Calculated properties

Crystal  Space group  Case  Functional  Magnetic moment [μB/atom]
K₂MnH₆  Fm3̄m  (110)-oriented surface, 5.7 Å film  DFT (LDA)  0.33
BaNbRhO<sub>6</sub>  P312  -  HISS  0.22